Simulation summary

rev-vdW-DF2 predicts that the band of the Si-H stretch of SiH bonded to three Si (2 modes per cell) at the reacting site before the step SiH3* → SiH* + H2(g) (at two bonded surface atoms (Ge-SiH3 and Ge-H)) on otherwise H-terminated Si(110) (slab model with a cell area of 1.3 nm²) has an average length of the stretching bonds of 1.507 Å. PBEsol predicts that the band of the antisymmetric C-H stretch of CH2 bonded to C and N (2 modes per cell) at the reacting site after the step O-H* + Hf(NEtMe)4 → O-Hf(NEtMe)3* + HNEtMe on Ge(100)-(2×1) with coadsorbed OH and H (one pair per dimer, all OH along one edge of the dimer row) (slab model with a cell area of 1.3 nm²) (remark: the product may have lower forms) has an average length of the stretching bonds of 1.115 Å.